HSE06 predicts that As2Sc3Te [I4/mmm] has a density of states within about 0.4 eV of the Fermi energy of 0.285 states/eV per atom. r2SCAN+D3(BJ) predicts that Te_Se^{×} in PtSeTe [P-3m1] (24-atom cell) has a density of states within about 0.4 eV of the Fermi energy of 0.330 states/eV per atom. PBEsol gives Fe_Co in Al3CoRu2 [I4/mmm] (12.5% Fe) a density of states within about 0.4 eV of the Fermi energy of 0.675 states/eV per atom, a spin polarization ratio near the Fermi energy of -9.16 %, a net magnetic moment of the simulation cell (spin only) of 2.527 μ_B and a maximum local spin moment of 1.901 μ_B. SG4 gives N9Ta8V [R3m] (far pair) a density of states within about 0.4 eV of the Fermi energy of 0.073 states/eV per atom. r2SCAN+rVV10 predicts that Y10In3Te3 [P-62m] has a density of states within about 0.4 eV of the Fermi energy of 0.695 states/eV per atom. optB88-vdW predicts that a neutral Y-on-Ir antisite in Y2IrIn [P4/mmm] (32-atom cell) has a density of states within about 0.4 eV of the Fermi energy of 0.666 states/eV per atom. r2SCAN predicts that Ni_Zn^{×} in LaNi4Zn2 [I4/mmm] (28-atom cell) has a density of states within about 0.4 eV of the Fermi energy of 0.890 states/eV per atom. SG4 gives V_F^{×} (next to 2 Pt) in F9PdPt2 [P321] (36-atom cell) (remark: doubtful: a missing or small moment may come from starting with too little spin, or none) a density of states within about 0.4 eV of the Fermi energy of 0.442 states/eV per atom. LDA gives HfSi6TaZr [P2] a density of states within about 0.4 eV of the Fermi energy of 0.294 states/eV per atom. HSE06 gives C7Si5 [Pmm2] a density of states within about 0.4 eV of the Fermi energy of 0.097 states/eV per atom. rVV10 predicts that In substituting for Ti (site 1 of 2) in NbTi2SnS8 [C2] (1 in 8) has a density of states within about 0.4 eV of the Fermi energy of 0.250 states/eV per atom. WC gives a neutral Si vacancy (site 2 of 4) in SnGe11Si4 [P1] (32-atom cell) a density of states within about 0.4 eV of the Fermi energy of 0.179 states/eV per atom. HSE06 predicts that Si_Ga (9-fold site) in Ga4Nb5 [P6_3/mcm] (1 in 16) has a density of states within about 0.4 eV of the Fermi energy of 0.333 states/eV per atom. PBEsol gives a neutral sulfur-on-rhenium antisite defect in MoReS2Te2 [Imm2, no. 44] (simulation box of 24 atoms) a density of states within about 0.4 eV of the Fermi energy of 0.406 states/eV per atom. r2SCAN+rVV10 gives Nb2SSe2Sn2Te5 [Cm] a density of states within about 0.4 eV of the Fermi energy of 0.479 states/eV per atom and a mixing enthalpy with respect to Pm NbSnS3Se and Pm NbSnTe3Se of 13.99 meV atom⁻¹. HSE06 predicts that ordered In0.5Ga0.5Sb [R3m] has a density of states within about 0.4 eV of the Fermi energy of 0.031 states/eV per atom.